Task: estimate the ωB97X-D3(BJ) result for gaseous MnF⁻ (sextet, anion of: manganese monofluoride).
Answer: internuclear separation R(Mn–F) 1.908 Å

Q: What does ωB97X-D3(BJ) give for gaseous MnF⁺ (sextet, cation of: manganese monofluoride)?
A: The internuclear separation R(Mn–F) is 1.738 Å.